First-principles data

We ran optPBE-vdW on C1 N1 Na1 in Cc (under 0.5 GPa) (remark: doubtful) and found that its directional harmonic mean hole mass ⟨1/mh*⟩⁻¹ is 3.107 m₀.